Formula  Method  d<sub>min</sub>(Al–Co), adsorbate Al to surface Co [angstrom]  Minimum Al(ads)-Al(surf) bond distance [angstrom]  d<sub>min</sub>(H–Co), adsorbate H to surface Co [angstrom]  Internal Al-F bond length of the adsorbate [angstrom]  Internal Al-H bond length of the adsorbate [angstrom]
adsorbed AlH<sub>2</sub>F on Al/Co-terminated CoAl(110)  rev-vdW-DF2  2.31  2.79  1.53  1.66  2.00